DFT results

| Formula | Case | Method | Remark | Result |
|---|---|---|---|---|
| an O vacancy holding two H in amorphous In-Ga-Zn oxide (In:Ga:Zn = 1:2:1) | Fermi level at the conduction band minimum, against ½O2 and ½H2 | HSE06 (relaxed in HSE06) | a learned potential made the glass; not checked against measurements | standard deviation of the formation energy over sites, charge state +2 0.32 eV; standard deviation of the formation energy over sites, charge state 0 0.31 eV |
| HCHO on Si-terminated hexagonal MoSi₂(10-11) | - | detailed balance with unit sticking on r2SCAN+rVV10//rev-vdW-DF2 | the same calculation in rev-vdW-DF2 missed its lab check on binding energies | common logarithm of the desorption rate coefficient k_des in s⁻¹ at 200 °C -5.2; common logarithm of the desorption rate coefficient k_des in s⁻¹ at 300 °C -1.4; common logarithm of the desorption rate coefficient k_des in s⁻¹ at 400 °C 1.3 |
| P at the Σ3 symmetric tilt boundary with (111) boundary plane and [1-10] tilt axis in fcc Cu | A = 0.66 nm² per solute | DFT-PBEsol | the same calculation in r2SCAN missed its lab check | segregation energy at the preferred site with respect to the substitutional position in bulk Cu (negative = exothermic) -0.03 eV |
| gaseous MoCp(allyl) | name: (allyl)(cyclopentadienyl)molybdenum | r2SCAN-D4//ωB97X-D3(BJ) | a ground state's spin is unsure | electronic energy of the singlet state with respect to the triplet state 0.02 eV |